First-principles data

[DFT-HSE06] AgInSiSe4 (I-4): calculated band-gap energy = 2.4 eV
[DFT-HSE06] AgMg2InS4 (Cmmm): calculated band-gap energy = 0.7 eV
[HSEsol] PbMg8Cd23Se32 (P-42m): calculated band-gap energy = 1.3 eV
[DFT-r2SCAN] Pr2Co2I (P6_3/mmc) (remark: 4f moments left out; the magnetic order is undecided): magnetization M = 0.5 μB/atom
[DFT-r2SCAN] (001)-oriented Ag4HgSi2S7 surface (Cc): surface energy = 0.3 J/m2
[an estimate of Ce³⁺'s light (r2SCAN+U ΔSCF and a learned potential's force constants, scaled to measurement)] Ba6Y2Ga4O15 (P2/c): predicted energy of the 5d–4f luminescence of Ce³⁺ = 2.59 eV
[r2SCAN+rVV10] (221)-oriented LuRh3B surface (Pm-3m): vacuum work function = 4.4 eV
[DFT-HSE06] Ag8Zn3Sc4ZrF28 (P1): calculated direct gap Eg^dir = 3.27 eV
[DFT-r2SCAN] (110)-oriented CoBe surface (Pm-3m) (remark: on (110), with the saddle 0.19 eV below the gas): energy barrier for dissociating gaseous H2O on the surface (r²SCAN) = 0.00 eV
[r2SCAN+rVV10] Zn3BeTe4 (P-43m): elongation ratio of the Wulff shape = 1, Wulff shape flatness = 1, percentage of total facet area from the dominant form in the equilibrium morphology = 99 %, average surface energy of the equilibrium crystal shape = 0.46 J/m2, ΔEf (5 nm particle) = -0.402 eV atom⁻¹, equilibrium morphology sphericity = 0.906
[optB86b-vdW] InAsTe3 (R3m): cell volume per atom = 29 Å³/atom
[DFT-HSE06] chalcopyrite CuAlTe2: calculated band-gap energy = 2.3 eV; vs measured: band gap = 2.06 eV
[DFT-r2SCAN] Mg3Pt2Ga (Fd-3m): cell volume per atom = 17 Å³/atom
[r2SCAN+rVV10] Ca3Pt8Hg (R3m), (01-15) surface: surface energy = 1.7 J/m2
[DFT-r2SCAN] (321)-oriented Mg16OS15 surface (I-43m): surface energy = 0.9 J/m2
[band alignment (HSE06, as a correction to r2SCAN+rVV10)] (110)-oriented pyrochlore Ho2Mn2O7 surface (remark: 4f levels left out): minimum band offset relative to silicon (HSE06) = 0.06 eV, HSE06 hole injection barrier from silicon at the most stable surface = 1.58 eV, HSE06 conduction band offset at the most stable surface relative to Si = 0.06 eV
[DFT-r2SCAN] cubic Laves phase LaAl2 (Fd-3m), (100) surface: surface energy = 1.2 J/m2
[rev-vdW-DF2] TlSbO2 (C2/c): ρ = 7.12 g cm⁻³, signed distance to the hull of all other phases (positive above) = 8 meV atom⁻¹
[DFT-r2SCAN] (001)-oriented CaSc2O4 surface (Pnma): ionization potential (IP) = 6.0 eV
[DFT-r2SCAN] Cu2InAlSeS3 (P1): formation energy from the elements = -0.8 eV atom⁻¹
[r2SCAN+rVV10] Y3Te2 (C2/m): cell volume per atom = 31 Å³/atom
[DFT-r2SCAN] RaB2O4 (Pbcn): ρ = 4.89 g cm⁻³, signed distance to the hull of all other phases (positive above) = 24 meV atom⁻¹, atomization energy per atom = 6.40 eV atom⁻¹
[DFT-r2SCAN] (113)-oriented ordered W0.5Mo0.5 surface (Cmmm): vacuum work function = 4.2 eV
[r2SCAN, against HSE06's band edges] Sr2Sc2O5 (C2/m), V on Sc's site: donor ionization energy = 1.88 eV, acceptor transition level relative to the valence band maximum = 4.37 eV, deepest defect level measured from the nearest band edge = 2.00 eV, peak emission energy Eem of the defect = 2.21 eV, classical carrier capture barrier ΔEb = 1.16 eV